the reaction MoCl6(g) + e⁻ → MoCl5⁺(g) + Cl(g) + 2e⁻ was studied in CCSD(T)//ωB97X-D3(BJ) (remark: not checked against measurements; some of this molecule's thresholds have a large triples correction), where its Eth (thermochemical, 0 K) equals 10.44 eV.
Within HSE06 ΔSCF on r²SCAN+rVV10 geometries, a Ti atom (bonded to 4 N, and to F of the surface) of intact adsorbed Ti(NMe2)4 on Si(100)-(2×1), with one F on each dimer atom (coverage 0.85 per nm²) (remark: its lab check passed, but had no case like this; partly dissociated, with a bond stretched by over 18%; its calibration, in a metal, may not carry over; at best metastable, as a reacted form is lower; less sure for a transition metal in a compound) is found to have a binding energy Eb of the titanium 2p3/2 level with respect to the vacuum level of the surface without adsorbates (calibrated to one measured line) of 461.90 eV.
Within RPBE on r²SCAN geometries, vacancy-mediated migration of Ga in cubic PtAl2 in Fm-3m (substituting for Al, as a complex with a vacant Al site) (remark: not checked against measurements) is found to have an impurity–vacancy binding energy (positive if attractive) of 0.08 eV.
An Al atom (bonded to 3 O at 1.74 to 2.04 Å and 1 N at 1.89 Å; 2.0 Å into the amorphous Al2O3 from the electrode's outer plane) in a stack of TaN(001)/a-Al2O3/TaN(001) stack was studied in LAK ΔSCF on r²SCAN geometries (remark: atoms' shifts narrowly missed their lab check; one small model of the interface; the stack has a lower, rebuilt form; the oxide's binding energies are probably too high), where its Al 2p core-electron binding energy (CEBE) from the Fermi level, with one-line calibration to experiment equals 75.37 eV.
A C atom (in C5H12AlO; bonded to 3 H and Al) of reacted AlMe2(OiPr) (split into C5H12AlO (on Ta) and H (on Ta)) on bare (110)-oriented tantalum surface (surface coverage 0.81 nm⁻²) was studied in r²SCAN ΔSCF on r²SCAN+rVV10 geometries (remark: not checked against measurements; other products may be lower), where its initial-state part of the C 1s shift (relative to C bonded to 3 H and Al in gaseous AlMe2(OiPr), after adding the adsorbate-free surface's work function) equals 0.96 eV.
Within hybrid DFT (HSE06), a pair made of a Si antisite on the C site and the H interstitial in 4H-SiC in P6_3mc (ground-state structure at each charge state q) (remark: not checked against measurements) is found to have a transition level (+/-) above Ev of 1.84 eV, a dε(+1/-1)/dP, referenced to the VBM of 8 meV/GPa and a d(EC − ET)/dp, +1/-1 level of -6 meV/GPa.
Within HSE06-D3(BJ)//r²SCAN+rVV10, the reaction O-AlMe(OiPr)* + OH → O-Al(OH)(OiPr)* + Me (ligand's substitution by a radical; following O-H* + AlMe2(OiPr) → O-AlMe(OiPr)* + CH4; the grafted Al is bonded to one O and one OH of the surface) on hydroxyl-terminated α-Al2O3(0001), 15.3 bridging OH per nm² (in-plane supercell area 1.37 nm²) (remark: not checked against measurements; no saddle was found) is found to have an overall activation energy, largest rise from any state to a later one, with desorption included of 0.30 eV.
Within r²SCAN+rVV10, NH2/H-terminated GaN(10-10) (NH2 on every top Ga, H on every top N) with 8.1 HCl nm⁻² adsorbed (0.99 nm² slab cell) is found to have a mean Bader charge of added H bonded to 1 N of 0.46 e and a mean H-N bond distance for added H coordinated to 1 N of 1.032 Å.